At the r2SCAN ΔSCF on r2SCAN+rVV10 geometries level, a surface Hf atom (bonded to 6 O; 0.9 Å below the adsorbate-free surface's top heavy atom) beside reacted H2O2 (split into HO2 (on Hf) and H (on O)) on pristine monoclinic HfO₂(001) (0.95 nm⁻² coverage) (remark: its lab check passed, but had no case like this; the surface is metastable, as it has a lower form; its calibration, in a metal, may not carry over; other products may be lower; less sure for a transition metal in a compound) shows a Hf 4f7/2 BE (vs. E_vac of the adsorbate-free surface, one-point calibration to experiment) of 22.16 eV.